Simulation summary

compound	symmetry	system	functional	remark	result
ordered Hf0.5Zr0.5O2	Pc	substitutional Sc on the Hf site (Sc_Hf), polar orthorhombic phase, Hf and Zr in alternate (001) planes, charge -1, atom: Hf with 7 O at 2.05 to 2.26 Å, 3.5 Å from the defect	PBEsol ΔSCF on r2SCAN geometries	such values missed their lab check, which had only other elements; the frozen core may make Hf's shifts 10 to 20% too large	Hf 4f core-level shift relative to the perfect crystal -0.20 eV
HfO2/SiO2 gate stack on Si(110)	-	Hf atom (bonded to 6 O at 1.94 to 2.20 Å; 2.8 Å from the defect's centre; 3.1 Å into the amorphous HfO2 from the SiO2/HfO2 interface nearest the channel's lower face) at interstitial H (charge +1; 1.0 Å into the amorphous HfO2 from the SiO2/HfO2 interface nearest the channel's lower face) in a stack	HSE06 ΔSCF	atoms' shifts narrowly missed their lab check; one small model of the interface; without the defect, a final state kept from drawing electrons into an empty level; a final state kept from drawing electrons into an empty level; the frozen core made Hf's shifts 21% too large in test molecules	Hf 4f core-level shift (CLS) referenced to the same atom in the defect-free cell 0.78 eV
a-HfO2/a-SiO2 stack	-	Hf atom (bonded to 7 O at 2.04 to 2.25 Å; 6.1 Å into the amorphous HfO2 from the interface) in a stack	PBEsol ΔSCF on HSE06 geometries	atoms' shifts narrowly missed their lab check; one small model of the interface; the frozen core made Hf's shifts 21% too large in test molecules	ΔBE(Hf 4f) vs. the amorphous HfO2 interior mean -0.01 eV; initial-state Hf 4f core-level shift with respect to the average line position inside the a-HfO2 0.02 eV; core-hole screening contribution to the Hf 4f shift with respect to the average line in the interior of the amorphous HfO2 -0.03 eV
monoclinic HfO2	-	O-Ti pair (O_i–Ti_Hf), charge 0, on the O site with 3 Hf at 2.04 to 2.14 Å, atom: Hf with 8 O at 2.06 to 2.27 Å, 2.2 Å from the defect	HSE06 ΔSCF on r2SCAN geometries	such values missed their lab check, which had only other elements; the frozen core may make Hf's shifts 10 to 20% too large	Hf 4f core-level shift relative to the perfect crystal 0.26 eV
a-HfO2/a-Al2O3 stack	-	Hf atom (bonded to 7 O at 2.03 to 2.40 Å; 0.6 Å into the amorphous HfO2 from the interface) in a stack	PBEsol ΔSCF on HSE06 geometries	atoms' shifts narrowly missed their lab check; one small model of the interface; the frozen core made Hf's shifts 21% too large in test molecules	ΔBE(Hf 4f) vs. the amorphous HfO2 interior mean 0.14 eV; initial-state Hf 4f core-level shift with respect to the average line position inside the a-HfO2 0.06 eV; core-hole screening contribution to the Hf 4f shift with respect to the average line in the interior of the amorphous HfO2 0.08 eV
a-HfO2/1L-WSe2 heterostructure	-	Hf atom (bonded to 1 F at 1.91 Å and 7 O at 2.06 to 2.66 Å; bonded to the added F; 2.7 Å into the amorphous HfO2 from the interface) at an O dangling bond (backed by one Hf) with F in place of the O (charge 0; 1.3 Å into the amorphous HfO2 from the interface) in a stack	PBEsol ΔSCF on HSE06+D3(BJ) geometries	atoms' shifts narrowly missed their lab check; one small model of the interface; the frozen core made Hf's shifts 21% too large in test molecules	Hf 4f BE shift (reference: mean peak position inside the amorphous HfO2, defect absent) 0.12 eV; Hf 4f binding energy shift due to initial-state effects, relative to the line averaged over the interior of the amorphous HfO2 before the defect is introduced 0.06 eV; final-state relaxation component of the hafnium 4f photoemission shift from the average line inside the amorphous HfO2 before the defect is introduced 0.06 eV
orthorhombic Hf0.5Zr0.5O2(100) on amorphous SiO2	-	Hf atom (bonded to 6 O at 2.06 to 2.59 Å and 1 Si at 2.68 Å; 1.7 Å from the defect's centre; 1.2 Å into the orthorhombic Hf0.5Zr0.5O2 from the interface) at an O vacancy (charge -2; 0.3 Å into the orthorhombic Hf0.5Zr0.5O2 from the interface) in a stack	HSE06 ΔSCF	atoms' shifts narrowly missed their lab check; one small model of the interface; the alloy is an ordered stand-in; the frozen core made Hf's shifts 21% too large in test molecules	core-level Hf 4f binding-energy shift (relative to the mean line inside the orthorhombic Hf0.5Zr0.5O2 without the defect) -1.78 eV
Ge(001)–HfO2 interface	-	Hf atom (bonded to 7 O at 2.06 to 2.23 Å; 5.6 Å into the amorphous HfO2 from the interface) in a stack	HSE06 ΔSCF	atoms' shifts narrowly missed their lab check; one small model of the interface; the frozen core made Hf's shifts 21% too large in test molecules	ΔBE(Hf 4f) vs. the amorphous HfO2 interior mean 0.03 eV